DFT results

crystal & system & method & mean length of the stretching bonds [Å] \\
\hline
SiO$_2$(101) (α-cristobalite, 4.9 single silanols/nm²) & band of the Si-O stretch of OH bonded to Si (mixed with the bend of OH bonded to Si; motion of the slab's own bonds; the higher in wavenumber of 2 such; one mode per cell) at the reacting site before the step O-SiMe3* + SiH2Cl2 → O-SiH2Cl* + SiMe3Cl (earlier: SiMe3(NMe2) binds at O-H and loses NMe2 as HNMe2), 1.6 nm² cell & rev-vdW-DF2 & 1.645 \\